{"compound": "zircon-type TmCrO4", "system": "ion: O, by: vacancy, directions: 3", "method": "a learned potential (on structures that it relaxed and DFT didn't)", "E_m(V_O) for 3D percolation (MLIP) [eV]": 0.62}